First-principles data

HSE06 on r2SCAN+rVV10 geometries run on lanthanum substituted on the hafnium site at the 180° domain wall on (010) in ferroelectric Pca2_1 HfO2, with the tetragonal pattern reversed and the polar layers in register, which is locally Pbca, at +1% biaxial strain across the polar axis, charge -1, defect at (0, 0, 0) of the non-polar parent's cell, one defect per 53 Å² of wall, wall moving with oxygen crossing the cation plane (remark: not checked against measurements) finished: activation energy for motion of an equal area of pristine domain wall = 0.973 eV
LDA on r2SCAN+rVV10 geometries run on Y_Hf + V_O complex at the (100)-plane 180° domain wall in Pca2₁ orthorhombic HfO2, tetragonal mode flipped across the wall, polar layers aligned, charge state +1, fractional positions (0, 0, 0) and (-0.25, -0.25, -0.25) in the non-polar parent cell, O site of coordination 3, 1 defect per 51 Å² of wall, O passing through the cation plane as the wall moves (remark: not checked against measurements) finished: activation energy for motion of an equal area of pristine domain wall = 0.124 eV
PBEsol on r2SCAN+rVV10 geometries run on aluminum substituted on the hafnium site at the 180° domain wall on (010) in ferroelectric Pca2_1 HfO2, in-register polar layers, tetragonal pattern unchanged, biaxial strain +1% normal to the polar axis, defect charge -1, non-polar parent-cell position (0, 0, 0), 1 defect/53 Å² of wall, oxygen not leaving its cation tetrahedron as the wall moves (remark: not checked against measurements) finished: activation energy for motion of an equal area of pristine domain wall = 0.288 eV